1. adsorbate-free W(110), surface W atom (bonded to 10 W, and to Cl of the adsorbate; level with the adsorbate-free surface's top heavy atom; one of 3 alike) beside reacted TaCl5 (split into Cl4Ta (on W) and Cl (on W)), coverage 0.88 per nm²: r²SCAN on r²SCAN+rVV10 geometries (remark: other products may be lower) Bader atomic charge q(W) in the electronic ground state 0.13 e, q_Bader(W) with the core hole (hole charge included) -0.43 e, difference between the highest and lowest initial-state W 4f7/2 shifts of like atoms 0.09 eV